Relaxed structures from a DFT study of interstitial Li at the P core of the perfect 60° dislocation in GaP (F-43m)

They can include metastable forms and reference structures, such as a clean host or a free molecule. Learned potentials proposed many of the starting structures, and made any amorphous part.

The defect in the dipole's cell (Ga288LiP288, charge +1), relaxed in r2SCAN:
577
Lattice="18.2202 -18.9769 -0.8794 21.7806 18.9769 0.4988 0 0 15.4207" pbc="T T T"
P 23.848 -0.41 -0.223
P 22.118 -3.559 0.002
Ga 17.619 -2.76 -0.014
Ga 24.335 -2.752 0.007
P 10.683 -0.784 -0.031
P 20.065 -6.716 0.142
Ga 22.283 -5.928 0.125
P 15.463 -3.592 0.067
P 19.853 -16.204 0.187
Ga 15.505 -15.416 0.24
Ga 22.139 -15.404 0.187
P 22.297 -13.032 0.215
Ga 24.568 -12.271 0.235
Ga 17.865 -12.245 0.24
P 17.905 -9.882 0.24
P 24.62 -9.875 0.213
Ga 20.121 -9.083 0.2
P 26.878 -6.644 0.191
Ga 15.633 -5.946 0.198
P 29.164 -3.289 0.175
Ga 11.176 -3.082 0.194
P 15.652 -13.057 0.297
Ga 26.874 -9.067 0.254
P 13.469 -6.794 0.347
Ga 29.131 -5.753 0.254
Ga 13.526 -9.126 0.352
P 11.327 -9.896 0.472
Ga 31.621 -2.63 0.467
Ga 9.092 -6.155 0.569
P 38.894 -0.416 0.63
P 6.871 -6.793 0.68
P 9.074 -3.863 0.679
P 32.248 -0.308 0.7
Ga 34.561 0.429 0.661
Ga 4.978 -2.744 0.837
P 35.063 2.762 0.799
Ga 33.119 6.767 0.916
P 5.526 -0.422 1.036
Ga 1.172 0.428 1.005
Ga 30.905 3.813 0.959
P 30.894 6.109 1.015
Ga 7.869 0.318 1.059
P 8.488 2.642 1.111
P 28.748 3.007 1.113
Ga 28.661 9.87 1.114
Ga 10.904 3.336 1.245
P 10.88 5.784 1.221
Ga 26.495 6.805 1.192
P 13.132 9.093 1.235
P 26.456 9.129 1.21
P 24.334 5.952 1.304
Ga 13.127 6.67 1.286
P 19.873 9.084 1.329
Ga 15.388 9.884 1.304
Ga 22.089 9.889 1.303
P 15.45 12.276 1.308
P 22.145 12.251 1.332
Ga 17.722 13.041 1.349
Ga 24.36 13.069 1.291
P 15.619 2.738 1.421
Ga 17.841 3.551 1.444
Ga 24.462 3.603 1.363
P 17.693 5.921 1.362
Ga 19.912 6.718 1.356
P 17.917 15.409 1.408
P 24.533 15.427 1.371
Ga 20.203 16.218 1.415
P 13.817 -0.475 1.546
P 22.313 2.756 1.453
Ga 16.009 0.384 1.607
P 20.524 -0.416 1.682
P 27.159 -0.335 1.703
Ga 22.694 0.41 1.664
P 18.755 -3.566 1.933
Ga 20.945 -2.764 1.9
P 25.572 -3.507 1.977
Ga 14.339 -2.803 1.973
Ga 27.827 -2.651 2.031
Ga 29.072 0.873 1.958
Ga 18.786 -15.4 2.122
Ga 21.191 -12.239 2.143
P 21.242 -9.868 2.13
Ga 23.482 -9.084 2.13
P 16.743 -6.734 2.124
P 23.446 -6.702 2.068
Ga 18.935 -5.927 2.061
Ga 25.683 -5.891 2.094
Li 11.384 -1.344 2.079
P 16.542 -16.228 2.155
P 18.952 -13.036 2.16
Ga 14.599 -12.242 2.237
P 27.996 -9.908 2.201
Ga 16.809 -9.09 2.172
P 30.265 -6.609 2.212
P 12.229 -3.711 2.236
P 14.615 -9.901 2.264
Ga 12.353 -6.052 2.286
Ga 10.223 -9.166 2.422
Ga 32.555 -5.879 2.351
P 32.713 -3.492 2.401
P 10.186 -6.858 2.478
Ga 35.062 -2.748 2.461
Ga 5.845 -5.966 2.635
P 35.574 -0.413 2.577
Ga 37.861 0.407 2.566
P 5.944 -3.623 2.733
Ga 8.158 -2.966 2.668
Ga 31.362 0.695 2.67
Ga 34.101 3.645 2.745
P 34.175 5.974 2.823
P 2.206 -0.393 2.927
P 31.899 2.967 2.856
P 8.785 -0.69 3.016
Ga 4.494 0.423 2.956
P 5.009 2.76 2.993
Ga 7.356 3.487 3.033
Ga 29.802 6.835 2.966
P 29.769 9.144 3.021
Ga 27.649 3.764 3.062
P 7.463 5.881 3.05
P 27.607 6.074 3.103
Ga 9.745 6.638 3.126
Ga 12.007 9.933 3.143
P 12.181 2.667 3.233
P 14.308 5.91 3.239
Ga 23.229 6.743 3.236
P 16.521 9.091 3.24
P 23.185 9.097 3.223
Ga 25.378 9.915 3.154
P 25.414 12.258 3.201
P 25.57 2.808 3.297
Ga 14.43 3.53 3.315
P 21.038 5.928 3.288
Ga 16.549 6.712 3.277
Ga 18.761 9.877 3.257
P 18.824 12.246 3.273
Ga 21.064 13.048 3.268
P 21.26 15.411 3.332
Ga 23.505 16.244 3.313
P 19.001 2.757 3.395
Ga 21.19 3.568 3.366
Ga 12.707 0.36 3.479
P 17.187 -0.418 3.575
P 23.849 -0.409 3.631
Ga 19.368 0.403 3.569
Ga 25.98 0.484 3.585
Ga 17.616 -2.761 3.837
P 15.461 -3.598 3.915
P 22.119 -3.559 3.856
Ga 24.336 -2.752 3.861
P 19.853 -16.204 4.042
Ga 22.139 -15.404 4.044
P 20.065 -6.716 3.996
P 26.878 -6.643 4.046
Ga 15.634 -5.95 4.049
Ga 22.283 -5.928 3.979
P 29.165 -3.289 4.03
Ga 15.505 -15.416 4.095
P 22.297 -13.032 4.07
Ga 24.568 -12.269 4.092
Ga 17.866 -12.245 4.095
P 17.905 -9.882 4.094
P 24.62 -9.873 4.068
Ga 20.121 -9.083 4.055
Ga 26.874 -9.066 4.11
Ga 29.131 -5.752 4.109
P 15.652 -13.057 4.151
Ga 13.523 -9.12 4.2
P 13.466 -6.786 4.197
P 10.691 -0.643 4.208
P 11.327 -9.895 4.328
Ga 11.181 -2.962 4.278
Ga 31.621 -2.629 4.322
Ga 9.101 -6.139 4.439
P 6.879 -6.783 4.541
P 38.893 -0.416 4.485
Ga 34.561 0.429 4.516
P 9.086 -3.846 4.563
P 32.248 -0.308 4.555
Ga 4.985 -2.746 4.688
P 35.063 2.762 4.654
Ga 30.906 3.814 4.814
Ga 33.12 6.769 4.771
P 5.518 -0.421 4.885
Ga 7.848 0.319 4.911
Ga 1.172 0.428 4.86
P 30.895 6.11 4.871
P 8.486 2.644 4.966
P 28.748 3.008 4.968
Ga 26.497 6.809 5.047
Ga 28.665 9.879 4.972
Ga 10.904 3.354 5.119
P 10.877 5.796 5.079
Ga 13.127 6.674 5.146
P 13.132 9.095 5.091
P 26.46 9.134 5.066
Ga 24.362 13.07 5.145
Ga 24.463 3.605 5.219
P 17.698 5.927 5.218
P 24.336 5.954 5.16
Ga 19.916 6.722 5.211
P 19.875 9.087 5.184
Ga 15.389 9.885 5.16
Ga 22.091 9.891 5.158
P 15.45 12.277 5.163
P 22.147 12.253 5.186
Ga 17.722 13.041 5.204
P 24.537 15.428 5.222
P 15.631 2.746 5.279
P 22.314 2.757 5.308
Ga 17.848 3.559 5.301
P 17.917 15.409 5.263
Ga 20.203 16.218 5.27
P 13.892 -0.487 5.423
P 20.524 -0.415 5.535
Ga 16.045 0.396 5.471
Ga 22.695 0.411 5.518
P 27.16 -0.334 5.558
P 18.754 -3.566 5.785
P 25.572 -3.506 5.831
Ga 14.362 -2.811 5.835
Ga 20.944 -2.763 5.753
Ga 29.072 0.874 5.813
P 23.446 -6.701 5.922
Ga 18.934 -5.927 5.915
Ga 25.683 -5.89 5.949
Ga 27.827 -2.65 5.886
P 16.542 -16.23 6.009
Ga 18.786 -15.4 5.977
P 18.952 -13.036 6.015
Ga 21.192 -12.239 5.998
P 21.242 -9.868 5.985
Ga 16.808 -9.09 6.026
Ga 23.482 -9.083 5.986
P 16.743 -6.735 5.977
Ga 14.598 -12.239 6.09
P 14.613 -9.898 6.114
P 27.994 -9.905 6.058
P 30.264 -6.608 6.068
P 12.279 -3.726 6.149
Ga 12.374 -6.049 6.15
Ga 32.555 -5.879 6.206
Ga 10.226 -9.161 6.279
P 10.201 -6.855 6.336
P 32.713 -3.492 6.256
Ga 35.061 -2.748 6.316
P 35.573 -0.413 6.432
Ga 37.861 0.406 6.421
Ga 5.839 -5.967 6.494
Ga 8.132 -2.965 6.533
Ga 31.363 0.695 6.525
P 5.925 -3.628 6.594
Ga 34.101 3.646 6.6
P 31.899 2.967 6.711
P 34.175 5.974 6.678
P 2.206 -0.393 6.781
Ga 4.495 0.421 6.814
P 5.008 2.759 6.848
Ga 29.803 6.838 6.821
P 8.756 -0.699 6.851
Ga 7.355 3.487 6.89
Ga 27.65 3.765 6.917
P 7.462 5.883 6.906
P 29.772 9.146 6.877
P 27.608 6.076 6.958
Ga 9.744 6.643 6.985
Ga 12.006 9.935 6.999
Ga 25.377 9.914 7.009
P 12.172 2.628 7.072
P 14.304 5.899 7.093
P 21.039 5.929 7.143
Ga 16.544 6.707 7.132
Ga 23.23 6.743 7.092
P 16.519 9.088 7.095
P 23.184 9.097 7.078
Ga 18.76 9.875 7.112
P 18.824 12.245 7.128
P 25.41 12.256 7.057
Ga 21.064 13.048 7.123
Ga 12.619 0.265 7.226
P 25.571 2.809 7.152
Ga 14.412 3.511 7.167
Ga 21.192 3.569 7.223
P 21.261 15.411 7.186
Ga 23.508 16.244 7.165
P 19.005 2.758 7.251
P 17.205 -0.417 7.437
Ga 19.378 0.405 7.43
Ga 25.981 0.485 7.439
P 23.849 -0.409 7.486
P 22.119 -3.558 7.71
Ga 17.627 -2.761 7.696
Ga 24.336 -2.751 7.715
P 20.066 -6.716 7.85
Ga 22.284 -5.927 7.834
P 15.477 -3.6 7.779
P 19.852 -16.204 7.897
Ga 15.506 -15.418 7.948
Ga 22.138 -15.404 7.899
P 22.296 -13.032 7.926
Ga 24.567 -12.27 7.947
Ga 17.866 -12.246 7.949
P 17.906 -9.883 7.948
P 24.619 -9.874 7.924
Ga 20.121 -9.083 7.909
P 26.877 -6.642 7.902
Ga 15.638 -5.951 7.907
P 29.164 -3.288 7.886
P 15.653 -13.06 8.001
Ga 26.873 -9.065 7.966
Ga 29.131 -5.751 7.965
P 10.654 -0.663 7.98
Ga 13.528 -9.128 8.058
P 13.476 -6.799 8.058
Ga 11.181 -2.929 8.081
P 11.329 -9.895 8.184
Ga 31.621 -2.629 8.177
Ga 9.101 -6.135 8.29
P 38.892 -0.416 8.34
P 6.88 -6.784 8.395
P 9.095 -3.846 8.409
P 32.249 -0.308 8.41
Ga 34.561 0.428 8.371
Ga 4.973 -2.745 8.546
P 35.063 2.761 8.508
Ga 33.12 6.768 8.626
P 5.513 -0.425 8.742
Ga 7.852 0.31 8.748
Ga 1.171 0.428 8.714
Ga 30.905 3.814 8.669
P 30.895 6.109 8.726
P 8.484 2.638 8.819
P 28.748 3.007 8.823
Ga 28.665 9.879 8.827
P 10.877 5.786 8.929
Ga 26.497 6.809 8.903
P 13.131 9.093 8.946
P 26.46 9.133 8.921
Ga 10.904 3.334 8.956
P 24.336 5.954 9.015
Ga 13.124 6.67 8.998
P 19.873 9.085 9.039
Ga 15.387 9.884 9.014
Ga 22.089 9.89 9.013
P 15.449 12.276 9.018
P 22.144 12.251 9.041
Ga 24.358 13.069 9.001
P 15.624 2.738 9.13
Ga 24.464 3.605 9.074
P 17.695 5.923 9.072
Ga 19.913 6.72 9.066
Ga 17.721 13.041 9.059
P 17.916 15.409 9.118
P 24.529 15.426 9.079
Ga 20.202 16.218 9.123
P 13.869 -0.501 9.23
P 22.315 2.758 9.164
Ga 17.84 3.554 9.154
Ga 16.019 0.383 9.314
P 20.532 -0.415 9.393
P 27.158 -0.334 9.414
Ga 22.7 0.412 9.375
P 18.764 -3.567 9.642
Ga 20.951 -2.763 9.61
P 25.571 -3.506 9.688
Ga 14.348 -2.805 9.684
Ga 27.826 -2.65 9.741
Ga 29.071 0.873 9.668
Ga 18.786 -15.401 9.833
P 21.24 -9.867 9.841
Ga 23.481 -9.083 9.841
P 16.749 -6.738 9.833
P 23.445 -6.701 9.778
Ga 18.939 -5.928 9.77
Ga 25.682 -5.89 9.805
P 16.541 -16.228 9.865
P 18.951 -13.036 9.871
Ga 14.602 -12.25 9.943
Ga 21.191 -12.239 9.854
P 27.995 -9.909 9.912
Ga 16.811 -9.093 9.881
P 30.264 -6.609 9.923
P 14.621 -9.913 9.965
Ga 12.37 -6.042 9.996
P 12.261 -3.721 9.972
Ga 10.225 -9.162 10.133
Ga 32.555 -5.88 10.061
P 32.713 -3.492 10.112
P 10.2 -6.855 10.189
Ga 35.062 -2.748 10.172
Ga 5.838 -5.969 10.346
P 35.574 -0.413 10.288
Ga 37.862 0.407 10.277
P 5.926 -3.63 10.445
Ga 8.134 -2.969 10.372
Ga 31.362 0.694 10.38
Ga 34.101 3.643 10.455
P 34.176 5.971 10.532
P 2.201 -0.394 10.636
P 31.899 2.966 10.566
P 8.759 -0.703 10.688
Ga 4.488 0.419 10.665
P 5.006 2.756 10.703
Ga 7.355 3.482 10.739
Ga 29.802 6.836 10.676
P 29.772 9.145 10.731
Ga 27.65 3.764 10.772
P 7.462 5.878 10.761
P 27.607 6.074 10.813
Ga 9.745 6.637 10.835
P 12.17 2.621 10.918
P 14.302 5.895 10.946
Ga 23.228 6.742 10.946
P 16.517 9.086 10.95
P 23.183 9.096 10.933
Ga 12.006 9.932 10.853
Ga 25.376 9.913 10.864
P 25.409 12.254 10.912
Ga 12.613 0.253 11.038
P 25.57 2.808 11.007
Ga 14.408 3.507 11.016
P 21.037 5.928 10.998
Ga 16.542 6.705 10.986
Ga 18.758 9.874 10.967
P 18.821 12.244 10.983
Ga 21.061 13.046 10.978
P 21.255 15.409 11.042
Ga 23.5 16.244 11.02
P 19.002 2.756 11.104
Ga 21.189 3.568 11.077
P 17.201 -0.42 11.28
P 23.848 -0.409 11.344
Ga 19.374 0.403 11.28
Ga 25.98 0.484 11.297
Ga 17.627 -2.762 11.545
P 15.479 -3.603 11.622
P 22.119 -3.558 11.569
Ga 24.336 -2.751 11.573
P 20.065 -6.716 11.709
Ga 22.283 -5.927 11.691
P 29.164 -3.289 11.74
P 19.853 -16.204 11.753
Ga 15.505 -15.416 11.806
Ga 22.138 -15.405 11.753
P 22.297 -13.033 11.781
Ga 24.568 -12.272 11.801
Ga 17.865 -12.245 11.806
P 17.905 -9.882 11.807
P 24.62 -9.875 11.779
Ga 20.12 -9.083 11.766
Ga 26.873 -9.068 11.82
P 26.877 -6.644 11.756
Ga 15.64 -5.954 11.759
Ga 29.131 -5.752 11.82
P 10.653 -0.663 11.82
P 15.651 -13.057 11.862
Ga 13.533 -9.146 11.903
P 13.485 -6.824 11.887
Ga 11.177 -2.933 11.903
P 11.329 -9.9 12.036
Ga 31.621 -2.63 12.032
Ga 9.1 -6.135 12.14
P 6.878 -6.786 12.249
P 38.894 -0.416 12.197
Ga 34.561 0.428 12.226
P 9.091 -3.844 12.259
P 32.248 -0.308 12.266
Ga 4.967 -2.747 12.393
P 35.063 2.762 12.364
Ga 30.905 3.812 12.524
Ga 33.119 6.764 12.48
P 5.509 -0.428 12.593
Ga 7.849 0.301 12.58
Ga 1.173 0.427 12.572
P 30.894 6.107 12.58
P 8.482 2.63 12.672
P 28.748 3.006 12.678
Ga 28.664 9.877 12.68
Ga 10.898 3.33 12.797
P 10.877 5.782 12.782
Ga 26.496 6.807 12.757
P 13.131 9.091 12.8
P 26.458 9.132 12.775
Ga 24.462 3.603 12.929
P 17.693 5.921 12.926
P 24.335 5.953 12.87
Ga 13.124 6.667 12.85
Ga 19.912 6.718 12.921
P 19.872 9.084 12.894
Ga 15.387 9.883 12.869
Ga 22.087 9.888 12.868
P 22.141 12.25 12.896
P 15.449 12.275 12.874
Ga 17.721 13.04 12.915
Ga 24.355 13.067 12.854
P 24.523 15.424 12.932
P 15.622 2.735 12.982
P 22.312 2.756 13.019
Ga 17.838 3.552 13.008
P 17.917 15.408 12.974
Ga 20.203 16.218 12.981
P 13.877 -0.504 13.068
Ga 16.024 0.38 13.158
Ga 22.692 0.41 13.232
P 20.521 -0.416 13.251
P 27.159 -0.335 13.269
P 18.755 -3.565 13.5
P 25.572 -3.507 13.543
Ga 14.368 -2.802 13.53
Ga 20.944 -2.763 13.467
Ga 29.072 0.872 13.524
P 23.446 -6.702 13.634
Ga 18.934 -5.926 13.628
Ga 27.827 -2.651 13.597
P 16.541 -16.229 13.721
Ga 18.786 -15.4 13.688
P 18.951 -13.036 13.726
Ga 21.191 -12.239 13.709
P 21.241 -9.868 13.696
Ga 16.807 -9.089 13.739
Ga 23.481 -9.084 13.696
P 16.742 -6.734 13.692
Ga 25.683 -5.891 13.66
P 12.305 -3.792 13.742
Ga 14.599 -12.241 13.804
P 14.614 -9.901 13.829
P 27.995 -9.912 13.767
P 30.264 -6.61 13.777
Ga 12.386 -6.101 13.825
Ga 32.554 -5.88 13.916
Ga 10.222 -9.17 13.985
P 10.199 -6.864 14.037
P 32.713 -3.492 13.967
Ga 35.061 -2.748 14.027
P 35.573 -0.413 14.143
Ga 37.861 0.406 14.132
Ga 5.829 -5.979 14.198
Ga 8.103 -2.996 14.216
Ga 31.363 0.695 14.236
P 5.9 -3.641 14.299
Ga 34.101 3.645 14.311
P 31.899 2.967 14.422
P 34.175 5.973 14.388
P 2.209 -0.394 14.494
Ga 4.5 0.419 14.522
Ga 29.801 6.833 14.53
P 8.684 -0.718 14.554
P 5.009 2.757 14.559
Ga 7.357 3.481 14.591
Ga 27.649 3.762 14.627
P 7.463 5.877 14.616
P 29.769 9.141 14.585
P 27.606 6.072 14.668
Ga 9.746 6.633 14.689
Ga 12.006 9.932 14.707
Ga 25.373 9.909 14.718
P 12.165 2.636 14.775
P 14.303 5.896 14.802
Ga 16.543 6.705 14.841
Ga 23.227 6.74 14.801
P 16.518 9.086 14.805
P 23.18 9.093 14.788
Ga 18.759 9.874 14.822
P 18.823 12.244 14.839
P 25.402 12.249 14.766
Ga 21.063 13.047 14.834
Ga 12.646 0.298 14.866
P 25.57 2.807 14.862
Ga 14.414 3.51 14.871
Ga 21.188 3.565 14.932
P 21.036 5.926 14.853
P 21.26 15.41 14.899
Ga 23.507 16.244 14.878
P 18.999 2.755 14.959
P 17.18 -0.419 15.143
Ga 19.362 0.402 15.141
Ga 25.979 0.483 15.151
